At the DFT-PBEsol level, Ca2Ir2Zn [Immm, orthorhombic] shows a cell volume per atom of 20.0 Å³/atom.

According to DD-RSH-CAM with spin-orbit coupling, InGeTe3 [R-3, rhombohedral] has a calculated E_g^dir − E_g (DD-RSH-CAM) of 0.04 eV.

At the DFT-HSE06 level, K2MgSnS4 [I-4] shows a calculated band gap of 3.58 eV.

At the DFT-r2SCAN level, Ba2ThO4 [Pbam, orthorhombic] shows a B_0 of 93 GPa.